DFT results

| Compound | Space group | Theory | Average distance between Ir and its 8 nearest neighbours [Å] |
|---|---|---|---|
| IrRuCo2Ni4Al8 | Fmm2 | PBEsol | 2.530 |